Calculated properties

At the r²SCAN level, an O atom (bonded to 1 In and 2 Ga at 1.89 to 2.28 Å) in amorphous InGaZnO4 (defect-free, quenched sample 5) (remark: such values missed their lab check; a learned potential made the glass) shows a quadrupole coupling C_Q of ¹⁷O of 3.62 MHz and a field-gradient asymmetry η of 0.38.